Calculated properties

- amorphous SiO₂ with 4.1 OH/nm², reaction O-[C5H13O2Si]* + MoCl5 → O-MoCl4* + [C5H13O2Si]Cl at a full inhibitor layer of trimethoxy(propyl)silane (bound by Si(nPr)(OMe)3 + H* → SiC5H13O2* + CH4O; 2.8 per nm²), surface cell area 1.45 nm², p = 10 Pa: transition-state theory on r²SCAN+rVV10 (remark: not checked against measurements; an unconfirmed saddle; one patch of a glass that a learned potential made; the slab has a lower form; with estimated vibrations) Arrhenius activation energy referenced to the adsorbed state at 400 °C 2.28 eV, log10(A / s⁻¹) for the reaction from the adsorbed state at 400 °C 12.2, log10(k/s⁻¹) from the adsorbed state at 400 °C -4.9, log10 of the fraction of impinging molecules that react at 400 °C -18.5